titanium niobium oxide TiNbO4 (space group P-1) by r²SCAN+U => hole eff. mass (23° from [1−10]) 2.8 m_0, hole eff. mass (19° from [110]) 11 m_0
Sc2Ba3O5S (space group P4/mmm) by r²SCAN => hole effective mass m_h* in the (001) plane 1.0 m_0